First-principles data

Calculations on CaCuAgSi2 in I-4m2, tetragonal with r2SCAN yield a crystal density of 5.057 g/cc, an avg. NN distance rNN of 2.556 Å, a unit-cell edge length a of 4.146 Å, a unit cell dimension c of 10.23 Å and a mean Cu-site bond distance (CN = 4) of 2.502 Å.
With r2SCAN, we obtain for LiSe8 in C2 a crystal density of 4.154 g/cc, an avg. NN distance rNN of 2.313 Å, a unit-cell edge length a of 12.18 Å, a lattice parameter b of 7.986 Å, a unit cell dimension c of 5.510 Å and a lattice parameter β (conventional cell) of 107.7 degrees.
With r2SCAN, we obtain for ordered Ba0.25Ca0.75O in Pm-3m, cubic a crystal density of 4.136 g/cc, an avg. NN distance rNN of 2.527 Å, a unit-cell edge length a of 5.054 Å, a mean bond length at the Ba site for 6-fold coordination of 2.527 Å and a mean bond length at the Ca site for 6-fold coordination of 2.527 Å.
Calculations on ordered Hf0.5Ti1.5Zn in P-3m1, trigonal with PBEsol yield a crystal density of 7.668 g/cc, an avg. NN distance rNN of 2.666 Å, a unit-cell edge length a of 4.512 Å, a unit cell dimension c of 5.562 Å and a mean Zn-site bond distance (CN = 11) of 2.828 Å.
With r2SCAN, we obtain for ordered In0.4Al0.6P in I-4m2, tetragonal a crystal density of 3.449 g/cc, an avg. NN distance rNN of 2.412 Å, a unit-cell edge length a of 3.985 Å, a unit cell dimension c of 28.23 Å and a mean P-site bond distance (CN = 4) of 2.444 Å.
Calculations on AgMgBi in C2/m with r2SCAN yield a crystal density of 7.559 g/cc, an avg. NN distance rNN of 2.901 Å, a unit-cell edge length a of 8.800 Å, a lattice parameter b of 4.938 Å, a unit cell dimension c of 7.767 Å and a lattice parameter β (conventional cell) of 117.3 degrees.
Calculations on Y6AlGaSe4 in C2/m, monoclinic with r2SCAN yield a crystal density of 5.258 g/cc, an avg. NN distance rNN of 2.901 Å, a unit-cell edge length a of 7.083 Å, a lattice parameter b of 12.76 Å, a unit cell dimension c of 7.091 Å and a lattice parameter β (conventional cell) of 111.2 degrees.
Calculations on ordered Sn0.2Si0.8 in Imma, orthorhombic with r2SCAN yield a crystal density of 3.394 g/cc, an avg. NN distance rNN of 2.412 Å, a unit-cell edge length a of 3.956 Å, a lattice parameter b of 4.010 Å, a unit cell dimension c of 28.50 Å and a mean Sn-site bond distance (CN = 4) of 2.648 Å.
Calculations on Tl2HfCl2Br4 in C2/m with r2SCAN yield a crystal density of 5.745 g/cc, an avg. NN distance rNN of 2.708 Å, a unit-cell edge length a of 12.45 Å, a lattice parameter b of 7.483 Å, a unit cell dimension c of 7.619 Å and a lattice parameter β (conventional cell) of 127.2 degrees.
With r2SCAN, we obtain for ordered In1.5Al0.5O3 in R3, rhombohedral a crystal density of 6.734 g/cc, an avg. NN distance rNN of 1.994 Å, a unit-cell edge length a of 5.327 Å, a unit cell dimension c of 14.07 Å and a mean O-site bond distance (CN = 4) of 2.130 Å.
With r2SCAN, we obtain for AgCuAlGaTe4 in I-4, tetragonal a crystal density of 5.578 g/cc, an avg. NN distance rNN of 2.615 Å, a unit-cell edge length a of 6.101 Å, a unit cell dimension c of 12.45 Å, a mean bond length at the Al site for 4-fold coordination of 2.659 Å and a mean bond length at the Ga site for 4-fold coordination of 2.668 Å.
With r2SCAN, we obtain for Zr3Te in Pm-3n a crystal density of 7.569 g/cc, an avg. NN distance rNN of 2.885 Å, a unit-cell edge length a of 5.605 Å and a mean Zr-site bond distance (CN = 14) of 3.257 Å.